Relaxed structures from a DFT study of a free-standing (201) film of 8 cation layers cut from antipolar orthorhombic (Pbca) ZrO2; indexed on a 10.1 × 5.3 × 5.1 Å cell, with 6 H2O taken up on each face per 75 Å² cell

They can include metastable forms, forms that only their symmetry keeps from distorting, and reference structures, such as a clean host or a free molecule. Many lattices were held, and may come from another functional. Learned potentials proposed many of the starting structures, and made any amorphous part.

A film (24 H, 76 O and 32 Zr atoms), relaxed in r2SCAN+rVV10:
132
Lattice="5.2627 0 0 0 14.3113 0 0 0 31.9" pbc="T T F"
H 2.805 10.059 7.005
H 1.867 0.751 7.16
O 0.015 8.736 7.223
H 3.173 7.546 7.343
H 1.281 9.857 7.333
H 0.652 8.01 7.359
O 2.07 10.457 7.487
O 2.352 0.102 7.672
H 3.035 5.299 7.832
O 2.487 7.166 7.904
H 3.061 12.663 7.976
H 5.165 4.188 8.102
H 4.884 8.879 8.116
O 3.481 4.525 8.226
O 0.654 3.583 8.338
H 0.168 2.754 8.522
H 0.002 12.216 8.93
O 3.424 12.475 8.86
H 4.325 5.805 9.221
O 3.882 2.039 9.508
O 3.826 9.233 9.515
O 0.734 12.042 9.546
Zr 2.835 0.25 9.627
Zr 2.468 3.545 9.745
O 1.219 9.065 9.744
Zr 2.468 10.775 9.749
O 1.401 1.714 9.91
Zr 2.496 7.484 9.938
O 4.458 6.452 9.95
O 1.8 5.573 10.214
O 4.601 14.278 10.787
O 4.021 3.911 11.232
Zr 5.111 1.97 11.311
Zr 5.073 9.246 11.25
O 3.915 11.119 11.271
O 2.007 13.72 11.346
O 1.279 3.581 11.629
Zr 0.206 5.448 11.553
O 1.404 10.748 11.625
Zr 0.223 12.647 11.585
O 3.401 8.116 11.768
O 0.878 7.505 11.905
O 3.314 1.821 12.54
O 0.668 1.216 13.085
O 3.885 5.723 13.072
O 4.028 12.868 13.146
Zr 2.83 3.81 13.164
Zr 2.846 11.001 13.2
Zr 2.471 0.128 13.325
O 1.354 5.441 13.388
Zr 2.466 7.303 13.391
O 4.642 9.904 13.412
O 1.289 12.533 13.465
O 1.978 9.328 14.021
O 4.616 3.626 14.296
O 3.901 0.37 14.923
O 1.974 3.068 14.856
O 4.02 7.535 14.88
Zr 5.085 5.635 14.974
Zr 5.098 12.822 15.016
Zr 0.186 1.92 15.087
Zr 0.174 9.139 15.116
O 1.386 0.052 15.223
O 1.252 7.234 15.201
O 3.308 11.666 15.241
O 0.652 11.127 15.843
O 3.283 5.429 16.057
O 4.017 2.192 16.677
O 0.677 4.89 16.66
O 3.883 9.322 16.699
Zr 2.817 0.324 16.812
Zr 2.805 7.418 16.784
Zr 2.466 3.733 16.884
Zr 2.455 10.921 16.927
O 1.269 1.874 16.976
O 1.389 9.021 17.02
O 4.605 13.487 17.044
O 1.985 12.93 17.604
O 4.609 7.228 17.879
O 3.92 4.023 18.435
O 2.01 6.652 18.488
Zr 5.098 9.253 18.509
O 3.986 11.115 18.513
Zr 5.102 2.117 18.575
Zr 0.215 5.554 18.7
Zr 0.199 12.746 18.737
O 3.299 1.028 18.815
O 1.397 3.687 18.754
O 1.254 10.833 18.828
O 0.683 0.423 19.36
O 3.51 9.051 19.995
O 0.77 8.439 20.131
Zr 2.855 3.908 20.315
O 4.035 5.808 20.275
Zr 2.838 11.108 20.348
O 3.911 12.975 20.271
Zr 2.481 0.274 20.589
O 4.639 2.836 20.554
O 1.284 5.436 20.628
Zr 2.441 7.309 20.649
O 1.39 12.645 20.668
O 1.97 2.277 21.112
O 4.432 10.983 21.686
O 1.826 10.103 21.949
O 4.033 0.531 21.99
Zr 5.127 9.07 21.96
Zr 5.098 5.781 22.151
O 3.85 7.49 22.156
Zr 5.1 13.011 22.156
Zr 0.206 1.993 22.273
O 1.251 0.204 22.392
O 3.367 4.511 22.354
O 1.194 7.323 22.384
H 1.693 10.75 22.678
O 0.796 4.082 23.038
H 2.628 4.343 22.965
H 2.803 13.803 23.38
O 3.287 12.973 23.563
O 0.852 12.03 23.674
H 2.255 7.682 23.782
H 2.534 12.369 23.797
H 0.437 3.892 23.924
O 5.118 9.39 23.994
H 0.405 11.256 24.067
O 5.003 2.14 24.232
O 4.7 6.1 24.412
H 3.289 8.55 24.538
H 3.911 6.703 24.566
H 0.542 9.01 24.555
H 4.516 1.496 24.748
O 2.65 7.826 24.675
H 0.172 6.496 24.895

A film (24 H, 76 O and 32 Zr atoms), relaxed in r2SCAN+rVV10:
132
Lattice="5.2627 0 0 0 14.3113 0 0 0 31.9" pbc="T T F"
H 1.705 11.292 7.003
H 2.016 0.749 7.111
O 0.084 8.691 7.197
H 3.036 7.631 7.319
H 1.191 9.825 7.34
H 0.716 7.972 7.399
O 1.935 10.503 7.505
O 2.375 0.043 7.652
H 3.034 5.302 7.823
O 2.451 7.148 7.915
H 4.866 8.842 8.04
H 3.198 12.715 7.964
H 5.153 4.18 8.092
O 3.469 4.519 8.214
O 0.644 3.577 8.325
H 0.165 2.744 8.506
O 3.462 12.464 8.865
H 5.226 12.223 8.99
H 4.318 5.817 9.21
O 3.865 2.028 9.497
O 3.804 9.226 9.509
Zr 2.822 0.243 9.634
O 0.756 12.116 9.55
Zr 2.458 3.543 9.733
O 1.206 9.074 9.729
Zr 2.451 10.771 9.725
O 1.387 1.706 9.894
Zr 2.48 7.485 9.942
O 4.442 6.452 9.951
O 1.788 5.566 10.205
O 4.582 14.281 10.797
O 4.011 3.906 11.221
Zr 5.059 9.248 11.235
Zr 5.101 1.967 11.305
O 3.915 11.124 11.255
O 2.001 13.729 11.356
Zr 0.196 5.444 11.543
O 1.27 3.576 11.62
O 1.4 10.751 11.612
Zr 0.22 12.648 11.592
O 3.398 8.118 11.77
O 0.879 7.504 11.884
O 3.306 1.823 12.539
O 0.659 1.218 13.083
O 3.875 5.721 13.064
O 4.019 12.868 13.147
Zr 2.82 3.809 13.157
Zr 2.841 11 13.188
Zr 2.464 0.131 13.329
O 1.343 5.441 13.379
Zr 2.458 7.303 13.385
O 4.636 9.907 13.404
O 1.283 12.53 13.466
O 1.969 9.329 14.013
O 4.606 3.627 14.292
O 3.893 0.371 14.924
O 1.965 3.07 14.852
O 4.013 7.536 14.873
Zr 5.077 5.635 14.967
Zr 5.089 12.82 15.015
Zr 0.177 1.922 15.084
Zr 0.166 9.141 15.11
O 1.376 0.053 15.222
O 1.243 7.235 15.195
O 3.301 11.661 15.237
O 0.644 11.126 15.841
O 3.275 5.43 16.052
O 4.008 2.193 16.674
O 0.668 4.892 16.654
O 3.876 9.322 16.695
Zr 2.808 0.325 16.812
Zr 2.797 7.418 16.779
Zr 2.458 3.735 16.88
Zr 2.448 10.921 16.923
O 1.261 1.876 16.973
O 1.382 9.021 17.016
O 4.595 13.485 17.042
O 1.976 12.93 17.601
O 4.599 7.228 17.876
O 3.911 4.024 18.431
O 2.001 6.652 18.483
Zr 5.09 9.253 18.505
O 3.976 11.114 18.511
Zr 5.094 2.117 18.572
O 1.388 3.688 18.749
Zr 0.205 5.554 18.697
Zr 0.189 12.745 18.734
O 3.291 1.028 18.813
O 1.245 10.833 18.826
O 0.674 0.423 19.356
O 3.503 9.051 19.995
O 0.762 8.441 20.126
Zr 2.846 3.908 20.31
O 4.025 5.807 20.271
Zr 2.827 11.108 20.348
O 3.901 12.974 20.269
Zr 2.472 0.274 20.588
O 4.63 2.837 20.55
O 1.274 5.436 20.624
Zr 2.432 7.309 20.644
O 1.379 12.645 20.667
O 1.96 2.277 21.109
O 4.421 10.984 21.686
O 1.814 10.105 21.948
O 4.025 0.531 21.986
Zr 5.116 9.07 21.954
Zr 5.089 5.781 22.148
O 3.839 7.488 22.152
Zr 5.091 13.011 22.155
Zr 0.196 1.994 22.271
O 3.356 4.512 22.35
O 1.243 0.205 22.392
O 1.183 7.324 22.379
H 1.681 10.75 22.678
O 0.783 4.081 23.038
H 2.623 4.341 22.966
H 2.786 13.803 23.376
O 3.276 12.977 23.562
O 0.836 12.032 23.677
H 2.246 7.682 23.78
H 2.53 12.369 23.802
H 0.424 3.893 23.923
O 5.103 9.391 23.989
H 0.388 11.256 24.066
O 4.986 2.139 24.229
O 4.689 6.098 24.41
H 3.281 8.551 24.534
H 3.901 6.703 24.563
H 0.525 9.01 24.552
H 4.529 1.475 24.749
O 2.641 7.826 24.673
H 0.161 6.49 24.897

A film (24 H, 76 O and 32 Zr atoms), relaxed in r2SCAN+rVV10:
132
Lattice="5.2627 0 0 0 14.3113 0 0 0 31.7" pbc="T T F"
H 2.799 10.06 7.016
H 1.933 0.774 7.155
O 0.018 8.724 7.248
H 3.168 7.541 7.366
H 0.658 7.999 7.387
H 1.277 9.847 7.353
O 2.065 10.452 7.503
O 2.366 0.103 7.685
H 3.032 5.293 7.852
O 2.482 7.161 7.928
H 3.067 12.661 7.991
H 5.172 4.18 8.111
H 4.885 8.868 8.14
O 3.481 4.52 8.245
O 0.659 3.572 8.342
H 0.172 2.745 8.531
O 3.422 12.47 8.877
H 5.26 12.21 8.95
H 4.323 5.799 9.24
O 3.882 2.037 9.526
O 3.824 9.227 9.538
Zr 2.837 0.249 9.644
O 0.733 12.039 9.564
Zr 2.467 3.541 9.764
O 1.218 9.061 9.766
Zr 2.466 10.77 9.765
O 1.401 1.711 9.929
O 4.455 6.445 9.97
Zr 2.494 7.479 9.963
O 1.797 5.567 10.232
O 4.601 14.276 10.804
Zr 5.111 1.968 11.33
O 4.019 3.906 11.252
Zr 5.071 9.241 11.271
O 3.913 11.116 11.289
O 2.006 13.719 11.364
O 1.278 3.577 11.649
Zr 0.203 5.442 11.571
O 1.403 10.745 11.643
Zr 0.224 12.646 11.602
O 3.404 8.104 11.789
O 0.879 7.498 11.924
O 3.312 1.818 12.559
O 0.667 1.218 13.108
O 3.883 5.71 13.097
Zr 2.826 3.801 13.19
Zr 2.845 11 13.213
O 4.027 12.869 13.161
Zr 2.468 0.127 13.345
O 1.351 5.432 13.409
Zr 2.466 7.292 13.41
O 4.639 9.899 13.426
O 1.288 12.533 13.481
O 1.978 9.321 14.034
O 4.615 3.618 14.321
O 3.899 0.374 14.942
O 1.975 3.065 14.889
O 4.023 7.521 14.897
Zr 5.086 5.622 15.001
Zr 5.096 12.823 15.029
Zr 0.186 1.917 15.118
Zr 0.174 9.13 15.126
O 1.385 0.053 15.244
O 1.253 7.222 15.22
O 3.306 11.667 15.251
O 0.648 11.124 15.85
O 3.286 5.416 16.091
O 4.019 2.191 16.712
O 0.673 4.874 16.694
O 3.879 9.317 16.7
Zr 2.817 0.326 16.834
Zr 2.804 7.413 16.799
Zr 2.467 3.724 16.924
Zr 2.452 10.917 16.931
O 1.267 1.869 17.009
O 1.385 9.018 17.025
O 4.606 13.494 17.057
O 1.984 12.93 17.609
O 4.601 7.221 17.905
O 3.92 4.005 18.489
O 1.999 6.652 18.492
Zr 5.09 9.26 18.507
O 3.986 11.123 18.508
Zr 5.102 2.108 18.623
Zr 0.212 5.549 18.726
Zr 0.202 12.745 18.741
O 3.298 1.022 18.849
O 1.4 3.67 18.797
O 1.252 10.837 18.826
O 0.689 0.415 19.384
O 3.487 9.061 19.967
O 0.755 8.468 20.131
O 4.019 5.794 20.318
Zr 2.832 11.096 20.349
O 3.907 12.959 20.281
Zr 2.855 3.897 20.361
Zr 2.482 0.266 20.621
O 4.635 2.803 20.633
O 1.294 5.443 20.623
Zr 2.426 7.325 20.65
O 1.386 12.631 20.673
O 1.973 2.266 21.176
O 4.412 10.969 21.72
O 4.047 0.5 22.014
Zr 5.132 9.059 21.968
O 1.813 10.121 21.953
Zr 5.09 12.985 22.148
Zr 5.099 5.816 22.155
O 3.82 7.528 22.154
O 1.176 7.324 22.332
O 1.241 0.156 22.408
Zr 0.227 1.986 22.373
O 3.302 4.545 22.47
H 1.687 10.766 22.683
O 0.693 4.087 22.974
H 1.661 4.26 22.975
H 3.537 3.786 23.065
H 2.854 13.789 23.381
O 3.298 12.947 23.602
O 0.858 12.026 23.707
H 2.517 12.364 23.805
O 4.082 2.427 23.927
O 0.011 9.164 24.041
H 0.403 11.292 24.15
H 2.558 2.109 24.214
O 1.57 1.935 24.364
O 4.775 6.442 24.403
H 4.887 7.432 24.371
H 0.904 9.054 24.385
H 4.526 2.906 24.636
H 3.842 6.312 24.611
H 1.539 1.027 24.684

A film (24 H, 76 O and 32 Zr atoms), relaxed in r2SCAN+rVV10:
132
Lattice="5.2627 0 0 0 14.3113 0 0 0 31.9" pbc="T T F"
H 3.088 10.373 7.013
H 4.164 1.228 7.244
H 1.873 13.645 7.274
O 4.191 0.312 7.543
H 1.611 7.085 7.538
H 2.391 9.077 7.55
O 2.317 10.076 7.508
H 5.178 0.133 7.697
H 3.143 5.287 7.77
O 2.463 7.355 7.901
O 1.44 14.127 7.987
H 5.119 4.137 8.129
O 3.53 4.517 8.215
O 0.687 3.593 8.278
H 0.31 2.717 8.482
H 4.298 12.283 8.946
O 3.327 12.448 8.9
H 0.894 12.769 8.853
H 4.303 5.806 9.233
Zr 2.851 0.248 9.541
O 3.861 2.074 9.511
O 0.669 12.022 9.466
O 3.78 9.191 9.622
O 1.172 9.055 9.741
Zr 2.455 10.732 9.747
Zr 2.455 3.565 9.759
O 1.406 1.737 9.893
O 4.407 6.434 9.98
Zr 2.463 7.499 9.999
O 1.752 5.566 10.168
O 4.597 14.28 10.737
O 4.012 3.914 11.241
Zr 5.108 1.968 11.293
Zr 5.054 9.234 11.261
O 3.918 11.112 11.282
O 2.001 13.754 11.285
O 1.274 3.587 11.63
Zr 0.193 5.445 11.555
O 1.385 10.759 11.603
Zr 0.223 12.654 11.558
O 3.429 8.071 11.832
O 0.916 7.485 11.877
O 3.316 1.824 12.536
O 0.663 1.221 13.071
O 3.878 5.7 13.096
O 4.028 12.883 13.12
Zr 2.825 3.798 13.178
Zr 2.84 11.003 13.189
Zr 2.466 0.134 13.297
O 1.341 5.43 13.398
Zr 2.464 7.281 13.418
O 4.632 9.913 13.427
O 1.288 12.549 13.431
O 1.967 9.324 14.008
O 4.611 3.614 14.311
O 3.894 0.377 14.91
O 1.97 3.063 14.872
O 4.022 7.524 14.889
Zr 5.082 5.62 14.989
Zr 5.094 12.83 14.992
Zr 0.181 1.914 15.097
Zr 0.172 9.138 15.113
O 1.383 0.054 15.208
O 1.246 7.225 15.217
O 3.298 11.684 15.22
O 0.647 11.136 15.825
O 3.278 5.418 16.074
O 4.014 2.189 16.69
O 0.666 4.872 16.679
O 3.877 9.33 16.682
Zr 2.813 0.329 16.802
Zr 2.803 7.417 16.786
Zr 2.462 3.725 16.907
Zr 2.451 10.935 16.91
O 1.262 1.867 16.989
O 1.39 9.031 17.01
O 4.601 13.492 17.027
O 1.979 12.941 17.587
O 4.598 7.231 17.891
O 3.918 4.005 18.468
O 2.001 6.641 18.472
Zr 5.095 9.274 18.481
O 3.973 11.125 18.5
Zr 5.097 2.11 18.601
Zr 0.208 5.552 18.711
Zr 0.194 12.757 18.721
O 3.294 1.023 18.828
O 1.396 3.672 18.779
O 1.247 10.855 18.803
O 0.685 0.419 19.363
O 3.547 9.07 20.022
O 0.797 8.483 20.066
Zr 2.854 3.901 20.341
O 4.016 5.795 20.296
Zr 2.824 11.11 20.343
O 3.905 12.969 20.269
Zr 2.477 0.276 20.606
O 4.632 2.801 20.613
O 1.286 5.443 20.618
Zr 2.422 7.32 20.638
O 1.38 12.641 20.658
O 1.965 2.275 21.162
O 4.382 10.989 21.731
Zr 5.094 9.056 21.898
O 1.774 10.121 21.917
O 4.037 0.506 22.006
Zr 5.087 12.99 22.139
Zr 5.087 5.823 22.152
O 3.803 7.5 22.158
O 1.148 7.364 22.277
O 1.229 0.17 22.387
Zr 0.219 1.995 22.358
O 3.3 4.533 22.434
H 1.671 10.749 22.665
H 3.525 3.786 23.046
O 0.695 4.107 22.999
H 1.666 4.271 22.954
H 2.945 13.839 23.419
O 3.32 12.962 23.623
O 0.9 12.039 23.682
H 2.488 12.419 23.77
O 4.07 2.427 23.912
O 5.094 9.199 23.997
H 0.513 11.269 24.129
H 2.545 2.109 24.202
H 5.021 7.48 24.348
O 1.559 1.93 24.356
O 4.947 6.481 24.391
H 4.243 9.471 24.36
H 4.504 2.909 24.625
H 1.531 1.015 24.655
H 0.456 6.185 24.887

A film (24 H, 76 O and 32 Zr atoms), relaxed in r2SCAN+rVV10:
132
Lattice="5.2627 0 0 0 14.3113 0 0 0 31.7" pbc="T T F"
H 4.163 1.216 7.029
H 1.326 10.154 7.023
H 1.89 13.651 7.066
O 4.197 0.307 7.345
H 1.637 7.029 7.323
H 2.4 9.076 7.34
O 2.247 10.065 7.298
H 5.185 0.132 7.493
H 3.165 5.286 7.566
O 2.472 7.335 7.694
O 1.446 14.129 7.777
H 5.123 4.128 7.92
O 3.546 4.516 8.016
O 0.7 3.591 8.054
H 0.337 2.709 8.252
H 0.902 12.765 8.637
H 4.286 12.291 8.722
O 3.318 12.464 8.728
H 4.311 5.811 9.032
O 0.669 12.006 9.232
Zr 2.853 0.25 9.336
O 3.862 2.075 9.308
O 3.771 9.191 9.388
O 1.162 9.041 9.546
Zr 2.462 10.729 9.536
Zr 2.457 3.563 9.551
O 1.405 1.739 9.683
O 4.408 6.437 9.781
Zr 2.459 7.491 9.788
O 1.747 5.564 9.959
O 4.601 14.28 10.532
O 4.013 3.913 11.035
Zr 5.11 1.968 11.084
Zr 5.048 9.227 11.05
O 3.926 11.101 11.072
O 1.997 13.751 11.076
Zr 0.222 12.648 11.344
O 1.276 3.585 11.422
Zr 0.193 5.442 11.353
O 1.39 10.757 11.387
O 3.417 8.077 11.616
O 0.906 7.48 11.683
O 3.317 1.821 12.327
O 0.665 1.221 12.863
O 3.878 5.701 12.888
O 4.028 12.878 12.905
Zr 2.826 3.795 12.97
Zr 2.841 10.999 12.976
Zr 2.465 0.13 13.086
O 1.343 5.425 13.194
Zr 2.462 7.28 13.21
O 4.633 9.908 13.216
O 1.285 12.544 13.218
O 1.968 9.323 13.8
O 4.612 3.613 14.103
O 3.895 0.372 14.699
O 1.971 3.059 14.663
O 4.021 7.521 14.682
Zr 5.082 5.618 14.783
Zr 5.094 12.827 14.78
Zr 0.183 1.911 14.885
Zr 0.172 9.135 14.902
O 1.384 0.05 14.998
O 1.246 7.223 15.008
O 3.298 11.681 15.007
O 0.647 11.134 15.615
O 3.278 5.416 15.866
O 4.015 2.186 16.48
O 0.667 4.869 16.471
O 3.878 9.328 16.472
Zr 2.814 0.326 16.593
Zr 2.803 7.415 16.579
Zr 2.462 3.721 16.697
Zr 2.451 10.933 16.697
O 1.263 1.863 16.778
O 1.391 9.029 16.799
O 4.602 13.489 16.817
O 1.981 12.938 17.377
O 4.599 7.228 17.681
O 3.919 4.003 18.258
O 2.001 6.639 18.263
Zr 5.096 9.272 18.27
O 3.973 11.123 18.289
Zr 5.098 2.107 18.391
Zr 0.209 5.549 18.502
Zr 0.195 12.754 18.51
O 3.295 1.019 18.618
O 1.396 3.669 18.57
O 1.248 10.853 18.592
O 0.686 0.416 19.152
O 3.548 9.068 19.812
O 0.798 8.481 19.856
Zr 2.855 3.898 20.131
O 4.016 5.792 20.087
Zr 2.825 11.108 20.132
O 3.907 12.966 20.059
Zr 2.477 0.273 20.396
O 4.632 2.797 20.403
O 1.288 5.44 20.408
Zr 2.423 7.319 20.43
O 1.382 12.639 20.448
O 1.966 2.272 20.951
O 4.381 10.987 21.523
Zr 5.094 9.055 21.687
O 1.775 10.118 21.705
O 4.038 0.503 21.796
Zr 5.087 5.821 21.943
O 3.804 7.498 21.949
Zr 5.088 12.988 21.931
Zr 0.22 1.993 22.147
O 1.149 7.362 22.067
O 1.23 0.167 22.177
O 3.302 4.529 22.224
H 1.672 10.746 22.452
H 1.668 4.268 22.741
H 3.527 3.783 22.837
O 0.697 4.103 22.786
H 2.957 13.842 23.22
O 3.328 12.964 23.423
O 0.909 12.035 23.468
H 2.494 12.421 23.564
O 4.072 2.423 23.703
O 5.096 9.197 23.784
H 0.522 11.267 23.918
H 2.544 2.103 23.995
O 1.558 1.926 24.148
H 5.023 7.479 24.137
H 4.247 9.47 24.148
O 4.95 6.479 24.182
H 1.526 1.01 24.445
H 4.506 2.905 24.416
H 0.459 6.185 24.677

A film (24 H, 76 O and 32 Zr atoms), relaxed in r2SCAN+rVV10:
132
Lattice="5.2627 0 0 0 14.3113 0 0 0 31.7" pbc="T T F"
H 2.728 7.385 6.981
H 1.316 11.02 7.071
H 1.922 13.706 7.159
O 1.746 10.243 7.443
O 4.199 0.439 7.545
H 5.148 0.113 7.643
H 4.328 1.398 7.606
H 1.255 4.896 7.796
H 3.427 5.286 7.782
O 2.589 6.829 7.751
H 1.026 9.672 7.769
O 1.418 14.053 7.903
O 3.655 4.374 8.082
H 4.667 4.247 8.15
O 0.934 4.135 8.299
O 3.303 12.428 8.818
H 0.896 12.741 8.771
H 4.273 12.271 8.867
H 5.089 6.404 9.048
O 3.83 9.239 9.388
O 0.655 11.994 9.385
Zr 2.799 0.257 9.465
O 3.776 2.08 9.479
Zr 2.381 3.558 9.714
Zr 2.635 7.483 9.716
O 1.225 8.939 9.651
Zr 2.458 10.723 9.704
O 1.329 1.763 9.778
O 4.64 6.58 9.881
O 1.94 5.694 10.348
O 4.559 14.269 10.647
Zr 5.077 1.98 11.189
O 4.033 3.942 11.172
Zr 5.057 9.172 11.193
O 3.905 11.074 11.194
O 1.964 13.75 11.187
Zr 0.207 5.464 11.537
O 1.361 10.718 11.505
Zr 0.189 12.65 11.467
O 1.263 3.588 11.554
O 3.302 8.123 11.643
O 0.709 7.543 12.102
O 3.29 1.829 12.443
O 0.641 1.216 12.974
O 3.885 5.723 13.009
O 4.005 12.877 13.018
Zr 2.836 3.807 13.095
Zr 2.828 10.993 13.108
Zr 2.447 0.138 13.205
O 1.362 5.406 13.341
Zr 2.447 7.296 13.303
O 4.62 9.899 13.317
O 1.268 12.541 13.324
O 1.985 9.338 13.955
O 4.611 3.624 14.224
O 3.881 0.376 14.81
O 1.972 3.044 14.779
O 4.002 7.524 14.801
Zr 5.072 5.639 14.911
Zr 5.084 12.829 14.895
Zr 0.175 1.914 14.997
Zr 0.162 9.119 15.009
O 1.374 0.049 15.109
O 1.246 7.22 15.128
O 3.292 11.685 15.117
O 0.639 11.134 15.715
O 3.27 5.414 15.989
O 4.006 2.187 16.595
O 0.661 4.863 16.587
O 3.878 9.328 16.577
Zr 2.807 0.323 16.708
Zr 2.794 7.428 16.694
Zr 2.453 3.719 16.809
Zr 2.441 10.908 16.793
O 1.25 1.86 16.894
O 1.371 9.023 16.902
O 4.603 13.503 16.925
O 1.98 12.923 17.48
O 4.617 7.21 17.749
O 3.901 4.007 18.38
O 1.989 6.649 18.387
Zr 5.08 9.251 18.4
O 3.995 11.142 18.362
Zr 5.079 2.098 18.499
Zr 0.198 5.555 18.596
Zr 0.206 12.741 18.609
O 3.274 1.02 18.73
O 1.375 3.671 18.686
O 1.255 10.825 18.695
O 0.66 0.408 19.261
O 3.344 9.005 19.605
O 0.673 8.426 20.061
Zr 2.823 3.898 20.237
O 3.995 5.83 20.199
Zr 2.84 11.085 20.166
O 3.897 12.96 20.15
Zr 2.447 0.256 20.514
O 4.597 2.799 20.517
O 1.277 5.474 20.51
Zr 2.428 7.376 20.512
O 1.403 12.605 20.532
O 1.93 2.279 21.056
O 4.571 10.856 21.36
O 2.01 9.968 21.821
O 3.962 0.474 21.925
Zr 5.092 5.825 22
Zr 0.005 9.066 21.987
Zr 5.014 12.99 21.991
O 3.859 7.608 22.054
O 1.147 0.156 22.225
Zr 0.17 1.979 22.239
O 3.289 4.555 22.319
O 1.201 7.309 22.316
H 2.454 10.149 22.656
H 1.644 4.277 22.837
H 3.53 3.807 22.934
O 0.674 4.12 22.886
O 3.568 12.418 23.41
O 1.027 12.172 23.621
H 2.038 12.302 23.555
O 4.052 2.495 23.801
H 3.664 6.878 23.937
H 0.802 11.26 23.92
H 3.89 11.661 23.919
O 5.24 9.715 23.953
H 1.699 0.84 24.098
H 2.518 2.124 24.061
O 1.57 1.798 24.158
O 4.384 6.306 24.261
H 4.555 2.841 24.545
H 3.952 5.529 24.634
H 0.125 9.155 24.719
